First-principles data

β-Si3N4(0001) with 6.0 NH2 and 6.0 NH per nm², surface N atom (bonded to 2 H and Si, and to Zn of the adsorbate; level with the adsorbate-free surface's top heavy atom) beside intact adsorbed ZnEt2, coverage 0.67 per nm² by PBEsol ΔSCF on r2SCAN+rVV10 geometries (remark: its lab check passed, but had no case like this) → N 1s BE (vs. E_vac of the adsorbate-free surface, one-point calibration to experiment) 402.36 eV, N 1s core-level shift with respect to the substrate line 1.81 eV